Computed values

compound & symmetry & method & density [g/cm3] & formation energy ΔEcp relative to the most competing phases [meV/atom] & cohesive energy (E_coh) [eV atom⁻¹] \\
\hline
TlNb(CN)3 & P-3m1 & r2SCAN & 4.25 & 618 & 5.46 \\
CuUN2 & R-3m & r2SCAN & 8.87 & 135 & 5.77 \\